Computed values

PBE+D3(BJ) gives trigonal Mo2Re2S2Se5Te (P3m1) (4 + 4 superlattice) a DOS within ~0.4 eV of E_F of 0.432 states/eV per atom.
LDA gives trigonal MoCrN2 (P-3m1) (remark: doubtful) a DOS within ~0.4 eV of E_F of 0.682 states/eV per atom.
PBEsol gives orthorhombic GaInNAs (Pmm2) a DOS within ~0.4 eV of E_F of 0.226 states/eV per atom.
PBEsol predicts that AuCu3-type Sn3Th (Pm-3m) has a DOS within ~0.4 eV of E_F of 0.706 states/eV per atom.